First-principles data

Si-I, Y_i defect, charge +1, spin 1, about C3v symmetry, nucleus: Si with 4 Si at 2.31 to 2.35 Å, 4.87 Å from the atom with the most spin, mean of 3 alike / PBEsol on HSE06 geometries (remark: the ground state is unsure; the isotropic part lacks core polarization) / ²⁹Si isotropic hyperfine coupling constant: -7.28 MHz / anisotropic ²⁹Si hyperfine constant b (A∥ = a + 2b): 0.04 MHz
beta-Si3N4 (#176), Rh_Si defect, most stable geometry for each charge state / DD-r²SCAN (remark: the supercell may bias an open shell's anisotropy; not checked against measurements) / strain derivative of the formation energy in charge state 0 under tensile biaxial strain in the (001) plane: -153 meV/% / strain sensitivity of the defect formation energy under [100] uniaxial tensile stress, signed minimum over orientations (q = 0): -165 meV/% / maximum ∂E_form/∂ε over orientations, uniaxial tension along [100] with lateral relaxation, charge state 0: 21 meV/%
H2(a) → 2 H(a) over Ru(0001) predosed with H to 7.9 atoms/nm², slab area 1.02 × 10⁻¹⁴ cm² per cell / optB88-vdW//rev-vdW-DF2 (remark: not checked against measurements) / ΔE_rxn (species adsorbed separately): -0.60 eV
gas-phase dissociative ionization e⁻ + c-C4HF7 → c-C4F7⁺ + H + 2 e⁻, parent molecule: heptafluorocyclobutane / PBE0-D3(BJ)//ωB97X-D3(BJ) / thermochemical onset at 0 K: 14.19 eV
a-SiCN:H with 39 at.% H (modeled as Si36N22C28H54), reaction Si-CH3 + H2S → Si-SH + CH4 of one molecule with one Si-CH3 bond, scission of one 1.88 Å bond chosen for its low-lying transition state, with 1 N and 3 C around the attacked silicon and 3 H and 1 Si around the leaving carbon, whose other bonds lie 106°, 112° and 116° from it / transition-state theory on r²SCAN+rVV10 (remark: not checked against measurements; the glass is a bond-switching model; may be several orders of magnitude too high; no tunnelling or back reaction) / log₁₀ of the elementary-step rate constant in s⁻¹ once the molecule has reached the bond, at 25 °C: -21.1 / log10 per-bond rate (s⁻¹, equilibrated with 1 bar of gas, 25 °C): -21.8
t-phase ZrO2 (P42/nmc) with 6.25% Ga (cation-site basis) and 1.56% compensating O vacancies (O-site basis), on a (111) polar-phase template at +1% epitaxial strain, in its own energetically favored orientation, one Zr30Ga2O63 quasirandom configuration / r²SCAN+rVV10 (remark: this method missed its lab check) / mean static k value at fixed strain: 50.2 / static ε_zz at fixed strain, z along the film normal and the fourfold axis at about 55° to z: 35.9 / lowest principal static dielectric constant at constant strain: 19.1 / middle eigenvalue of the static dielectric tensor at fixed strain: 47.6 / largest principal static relative permittivity ε^S: 83.7
clean Al-terminated NiAl(210) surface (CsCl-type structure), 1×1 lateral periodicity / PBEsol + Boltzmann transport (remark: the same calculation in r2SCAN missed its lab check on pure metals) / fraction of drift momentum lost in surface scattering, 1 - p (0 if specular): 0.807 / excess resistivity × film thickness per surface, thick-film limit, mean over current directions: 10.51 μΩ cm nm / Δρ·d per surface, thick-film limit, I ∥ [001]: 7.86 μΩ cm nm / Δρ·d per surface, thick-film limit, I ∥ [1-20]: 13.17 μΩ cm nm / surface diffuseness 1 − p of the unrelaxed structure (0 = fully specular): 0.812 / excess resistivity × film thickness per surface, thick-film limit, assuming completely diffuse surface scattering: 13.03 μΩ cm nm
amorphous TiO2 with 4.1 OH per nm², reaction MoOCl4 → MoOCl3* + Cl*, 1.46 nm² cell / r²SCAN+rVV10 (remark: not checked against measurements; one patch of a glass that a learned potential made) / ΔE, separated reactants → adsorbed products: -1.61 eV
reaction of adsorbed MoCl2 with adsorbed H to form adsorbed MoCl and adsorbed HCl on the Si-terminated (112) surface of MoSi2 in the tetragonal structure / RPBE//rev-vdW-DF2 (remark: this method puts whole depositions too far uphill) / ΔE_rxn (species adsorbed separately): 1.36 eV
otherwise H-covered 4H-SiC(0001) with bilayer steps, reaction GeH4(g) → GeH3* + H* (dissociative adsorption; GeH3 goes to the C atom and H to the Si atom) at an atom of a step's edge and the lower terrace's nearest (bare C and bare Si), 2.62 nm² cell / RPBE//r²SCAN+rVV10 (remark: not checked against measurements) / binding energy before reaction (negative if bound): 0.14 eV / ΔE_rxn from the separated reactants to the product: -2.28 eV
monoclinic HfO2 (P21/c), Br on O's site, on the O site with 3 Hf neighbours at a mean 2.08 Å, net spin 0 μB at charge +3 and 1 μB at charge +2 / HISS (remark: it has rearranged away from the named sites; a lower electronic state was found; one charge is never the lowest (negative U); from an extrapolated curve; such barriers missed their lab check, and real ones can be far lower) / classical e⁻ capture barrier (CCD curve crossing, q_initial = +3): 0.26 eV
wurtzite GaN with Sr on 4.17% of the cation sites and Zr on 4.17% of the cation sites, stress-free, one quasi-random Ga44Sr2Zr2N48 cell, single domain / r2SCAN (remark: the same calculation in r2SCAN+rVV10 missed its lab check) / piezoelectric strain coefficient d33: 3.8 pm/V / piezoelectric strain coefficient d31: -1.8 pm/V / piezoelectric strain coefficient d15: -3.5 pm/V / d33,f piezo coefficient of a clamped thin film (c-axis direction): 2.74 pm/V
bimolecular gas-phase exchange TaCl5 + BH3 → TaHCl4 + BH2Cl / collision-limit rate theory on ωB97M-V//ωB97X-D3(BJ) (remark: not checked against measurements; no saddle was found, and the real rate may be far lower) / log10 of the upper-bound bimolecular rate constant in cm³/(molecule·s) at 100 °C (high-pressure limit): -10.4 / log10 of the upper-bound bimolecular rate constant in cm³/(molecule·s) at 200 °C (high-pressure limit): -9.9 / log10 of the upper-bound bimolecular rate constant in cm³/(molecule·s) at 300 °C (high-pressure limit): -9.6 / log10 of the upper-bound bimolecular rate constant in cm³/(molecule·s) at 400 °C (high-pressure limit): -9.4
gaseous (CF3)2CO, name: hexafluoroacetone / binary-encounter-Bethe (BEB) theory on Hartree-Fock orbitals with an ωB97M-V threshold / maximum total electron-impact ionization cross section: 10.4 Å²
TaN(100) slab (cubic polymorph), initially bare, with Cl surface coverage of 10.4 atoms per square nanometre, periodic surface cell, 0.77 nm² in area / r²SCAN+rVV10 (remark: a rebuilt layer, which a real surface needn't reach; r2SCAN+rVV10's magnetism here may be an artefact; the slab may be too thin; the starting surface has a lower form) / surface work function: 5.20 eV / work function change relative to the unmodified surface: 2.07 eV
interstitial Cl in amorphous In-Ga-Zn oxide (In:Ga:Zn = 5:1:3), at a site where it rests at charge -1 as a chloride ion, with Cl bonded to In at 2.38 Å, Zn at 2.50 Å, Ga at 2.67 Å, Fermi level at the conduction band minimum, against ½Cl2 / r2SCAN (remark: a learned potential made the glass; not checked against measurements; one site in one model) / energy required to form the defect in charge state -1: -0.64 eV
borophosphosilicate glass with a 3:2:14 molar ratio of boron to phosphorus to silicon (model composition Si28B6P4O75), reaction B-O + HF → B-F + H-O of one molecule with one B-O bond, for one 1.37 Å B–O bond chosen for a low-energy transition state, attacked B bonded to 3 O, leaving O bonded to 1 B and 1 Si with a bond angle of 127° / PBE0-D3(BJ) on r²SCAN+rVV10 geometries (remark: not checked against measurements; the glass is a bond-switching model) / pre-reaction complex (PRC) formation energy from the free gas molecule and the empty glass host: -0.37 eV
bare NiSi(010), in the setting Pnma, whose b is the shortest axis, surface Si atom (bonded to 4 Ni, and to N of the adsorbate; 0.2 Å above the adsorbate-free surface's top heavy atom) beside intact adsorbed N2O, coverage 0.89 per nm² / r²SCAN on r²SCAN+rVV10 geometries (remark: the thin slab distorts; the surface is metastable, as it has a lower form; at best metastable, as a reacted form is lower; a bond of the surface opens) / Bader charge on Si in the ground state: 0.99 e / Si Bader charge (core-hole state, incl. hole charge): 0.37 e
α-Al2O3, F_O-H_i pair, charge -1, spin 1/2, about C1 symmetry, nucleus: Al with 5 O at 1.85 to 2.13 Å, with the most spin / HSE06 (remark: this charge is never the stable one; the isotropic part lacks core polarization) / isotropic component of the aluminum-27 hyperfine interaction: 959 MHz / ²⁷Al dipolar hyperfine coupling b (A_∥ = a_iso + 2b): 30.7 MHz
bare TiN(100) slab, reaction PhSH → SPh* + H* (by S-H scission, with the H going to the surface's N; PhSH = benzenethiol), 1.16 nm² of surface per supercell / r²SCAN+rVV10 (remark: this method missed its lab check on barriers) / reaction barrier from the adsorbed state: 0.15 eV / apparent activation energy relative to the separated reactants: -1.05 eV
hexagonal molybdenum carbide MoC (#187), one H atom captured by the Mo monovacancy, H coordinated by 1 C / r2SCAN / H Bader charge: 0.05 e / volume of the H atom's Bader basin: 3.4 Å³
pristine m-ZrO2(-111), ordered monolayer of the carboxylic acid C9H18O2 (R-COOH → RCOO* + H*, R = octyl, H* on a surface anion) / BEEF-vdW on rev-vdW-DF2 geometries (remark: this kind of calculation missed its lab check) / packing density with the lower energy per molecule (2.25 vs. 4.51): 2.25 molecules/nm²
Er-doped polar orthorhombic HfO2 (Pca2₁) with Er on 12.5% of cation sites and charge-compensating vacancies on 3.12% of O sites, 0 GPa, one Hf28Er4O62 quasirandom supercell, lowest of the unconstrained ferroelectric switching paths found, 32 formula units / HSE06 on r²SCAN+rVV10 geometries (remark: not checked against measurements; its saddle is one of uniform reversal) / polarization reversal barrier: 33.2 meV per formula unit
reaction SiN(C(CH3)(NCH3))(CH3)* → Me-amd* + Si* on Ni-terminated δ-Ni2Si(100) (axes b < a < c), Me-amd: N,N'-dimethylacetamidinate / harmonic transition-state theory on optB88-vdW//rev-vdW-DF2 (remark: the same calculation in rev-vdW-DF2 missed its lab check on barriers; the surface itself rearranges) / decadic logarithm of the forward rate coefficient in s⁻¹ at 200 °C: 5.8 / decadic logarithm of the forward rate coefficient in s⁻¹ at 300 °C: 7.0 / decadic logarithm of the forward rate coefficient in s⁻¹ at 400 °C: 7.8 / log₁₀(k_−1/s⁻¹), reverse step, per site with θ = 1 for each reacting adsorbate, T = 300 °C: 8.9
Al3Nb (I4/mmm), randomly placed Nb atoms on Al sites, D022 structure, 12.0 per 100 lattice sites, or 16% of the Al sites / PBEsol / root-mean-square displacement of atoms from their ideal lattice positions: 0.08 angstrom / largest principal strain against the perfect crystal at equal volume (in any cell, uncertain by up to 2 points): 2.3 %
isolated neutral Br–Ba diatomic system, collision: head-on, energy: CM frame, electronic state: lowest found / scalar-relativistic LDA (remark: not checked against measurements) / minimum internuclear distance at a collision energy of 1 eV: 2.040 angstrom / minimum internuclear distance at a collision energy of 3 eV: 1.965 angstrom / minimum internuclear distance at a collision energy of 10 eV: 1.795 angstrom / minimum internuclear distance at a collision energy of 30 eV: 1.553 angstrom / minimum internuclear distance at a collision energy of 100 eV: 1.234 angstrom / minimum internuclear distance at a collision energy of 300 eV: 0.945 angstrom
interstitial H in amorphous In-Ga-Zn oxide (In:Ga:Zn = 3:1:1), charge -1, as a hydroxyl whose O is bonded to Zn at 2.14 Å, In at 2.16 Å, In at 2.22 Å, with the next O 1.5 Å from H / r2SCAN (remark: a learned potential made the glass; this method's wavenumbers just missed their lab check) / harmonic ν(O-H): 2892 cm-1 / length of the O–H bond: 1.005 angstrom / net Bader charge of H: 0.63 e
amorphous phase of In-Ga-Zn-O with 10:1:1 cation stoichiometry, In atom (bonded to 6 O at 2.08 to 2.63 Å), defect-free, melt-quenched sample 2 / r²SCAN with semicore states (remark: such values missed their lab check, which had only other elements; a learned potential made the glass) / ¹¹⁵In NMR quadrupolar coupling parameter C_Q: -219 MHz
amorphous InGaZnO4 of low density (4.75 g/cm³), O atom (bonded to 1 In, 1 Ga and 1 Zn; 2.41 Å from the defect) at an O vacancy (charge +2; the missing O was bonded to 1 In and 2 Ga; nearest metals Ga at 1.9 Å, Ga at 2.0 Å, In at 2.4 Å, Ga at 3.3 Å and Ga at 3.5 Å) / LAK on r²SCAN geometries (remark: such values missed their lab check; a learned potential made the glass) / ¹⁷O C_Q: 3.89 MHz
orthorhombic rhodium silicide RhSi (#62), H_i defect, most stable position, H coordination: 3 Rh + 3 Si / r2SCAN / H LVM energy (lowest of 3 modes, fixed host): 87 meV / H LVM energy (middle of 3 modes, fixed host): 113 meV / energy of the highest of the three local vibrational modes of H in a frozen host lattice: 123 meV
densified SiO2 glass, one NH3 molecule, bottleneck of one cell, ring = 8 Si + 8 O, d(bottleneck center–nearest atom) = 1.74 Å in the unperturbed host, guest–host d_min = 1.82 Å for H···O / PBE0-D3(BJ) on r²SCAN+rVV10 geometries (remark: not checked against measurements; the glass is a bond-switching model; one of the path's saddles is unconfirmed, so the barrier may be too low; a lower path may be missing) / activation energy of permeability (peak of the lowest-barrier path across the glass, gas-phase reference): 0.95 eV / diffusion barrier (highest point on the lowest-barrier path through the glass, relative to the lowest-energy site): 1.55 eV
amorphous phase of In-Ga-Zn-O with 3:2:1 cation stoichiometry, O atom (bonded to 3 In; to 3 In and 1 Zn without the defect; 2.42 Å from the defect) at an O vacancy (charge +2; the missing O was bonded to 4 In; nearest metals In at 2.4 Å, In at 2.6 Å, In at 2.6 Å, In at 2.7 Å and Ga at 3.8 Å) / LAK on r²SCAN geometries (remark: such values missed their lab check; a learned potential made the glass) / ¹⁷O C_Q: 4.94 MHz